Simulation summary

At the r²SCAN-L level, InAl2Ga2BP6 (space group Cm) (remark: doubtful: it includes the strain energy of another functional's geometry) shows a formation energy referenced to the Cm phases of InGa4BP6 and InAl4BP6 of -0.095 meV/atom. At the SevenNet-0 (machine-learned potential) level, a neutral F interstitial (F_i) in tetragonal Sr3CaF8 (space group I4/mmm) (48-atom cell, from the pure elements) shows an E_form of -0.75 eV. According to PBEsol, a Bi-for-Sb substitution (Bi_Sb) in rhombohedral ScZn2SbO6 (space group R3) (1 in 4) has a computed largest gap near EF of 1.808 eV and a computed HOMO-LUMO energy gap ΔEHL of 1.808 eV. According to BEEF-vdW, the (100) surface plane of tetragonal Ir3Rh (space group I4/mmm) (9.5 Å film) has a vacuum work function of 5.64 eV. According to r²SCAN, neutral antisite B on the Fe sublattice (B_Fe) in monoclinic FeB2O4 (space group C2/c) (28-atom cell, from the pure elements) (remark: not the ground state; doubtful: two programs disagree under PBEsol) has an E_form of 3.29 eV. According to vdW-DF2, cubic Sr2NF (space group Fd-3m) (remark: doubtful: it includes the strain energy of another functional's geometry) has a ΔHf of -2.12 eV per atom. At the BEEF-vdW level, orthorhombic TiTaCo2Al4 (space group Pmm2) shows a density of states N(E) averaged over approximately EF ± 0.4 eV of 0.536 states/eV per atom. At the r²SCAN+SOC level, a Bi-for-Te substitution (Bi_Te) (4-fold site) in monoclinic MoSn3S4Te4 (space group Cm) (1 in 8) (remark: doubtful: it includes the strain energy of another functional's geometry) shows an energy of substitution of 0.42 eV. According to HSE06, neutral C in an interstitial position (C_i) in tetragonal LaPd2GaGe (space group P4/nmm) (30-atom cell) has a density of states N(E) averaged over approximately EF ± 0.4 eV of 0.479 states/eV per atom. At the HSE06 level, a neutral Sn monovacancy (V_Sn) in orthorhombic SnSi5 (space group Cmc21) (36-atom cell) shows a density of states N(E) averaged over approximately EF ± 0.4 eV of 0.126 states/eV per atom. According to r²SCAN, cubic Cs2NaWF6 (space group Fm-3m) has a lattice parameter along the a axis of 8.815 angstrom. At the MACE-MPA-0 (machine-learned potential) level, monoclinic MnPtSeS3 (space group Pm) (remark: not the ground state; doubtful: it includes the strain energy of another functional's geometry) shows a ΔHf of -0.42 eV per atom. At the PBEsol level, neutral antisite Ag on the Sr sublattice (Ag_Sr) (next to 3 Ag) in orthorhombic Sr7Pd2Ag2 (space group Imm2) (33-atom cell, from the pure elements) shows an E_form of 0.67 eV. At the LDA level, the (100) surface plane of tetragonal Ga4GeSb2Te (space group I-42m) (12.1 Å film) shows a computed band gap of 0.43 eV. At the r²SCAN level, Bi substituting for Ca in BaCaMn2O5 (space group P4/mmm) (1 in 4) (remark: not the ground state) shows a density of states N(E) averaged over approximately EF ± 0.4 eV of 0.174 states/eV per atom, a spin polarization near the Fermi level of 99.80 %, a total spin magnetic moment of the cell of 33 μ_B and a maximum spin magnetic moment on a single atom of 3.530 μ_B. At the r²SCAN level, the (11-20) surface of Cu3Sn (space group P63/mmc) (8.2 Å film) shows a specific surface energy of 1.15 J/m2.